Computed values

| formula | case | theory | remark | net GPC (Mo, 100 °C) [atoms/nm²] | net GPC (Mo, 400 °C) [atoms/nm²] |
|---|---|---|---|---|---|
| MoO2(acac)2/Si2H6 thermal ALD process for Mo on Mo(110) | doses: 10 Pa for 2 s then 100 Pa for 10 s, with 5 s purges, acac: acetylacetonate | a mean-field microkinetic model on rev-vdW-DF2 (worse than guessing on published processes) | this model missed its lab check; the model has no sink for the precursor's carbon, so any that stays limits growth; no growth of Mo, with solid SiO2 favoured; that may be false, as this functional puts deposition too far uphill; not yet steady | 0.00 | 0.0054 |